According to r2SCAN, a Zn atom (bonded to 4 O; 3.40 Å from the defect) at an O vacancy holding one H (charge -1; as H on metal; the missing O was bonded to 2 In, 1 Ga and 1 Zn; nearest metals Zn at 1.6 Å, In at 2.0 Å, In at 2.7 Å, Ga at 3.3 Å and Zn at 3.4 Å) in low-density amorphous InGaZnO4 (5.53 g/cm³) (remark: not checked against measurements; a learned potential made the glass; metals trap two of the electrons, and in HSE06 such forms are almost never as stable as charge +1; includes a lasting rearrangement of the glass; without the cell's charged background, about 0.2 eV higher per unit of positive charge; with the core hole its sign may differ) has an initial-state Zn 1s core-level shift (CLS) from the mean Zn binding energy in the defect-free film of -0.18 eV and an initial-state Zn 1s core-level binding energy shift relative to the same atom in the defect-free structure of 0.14 eV.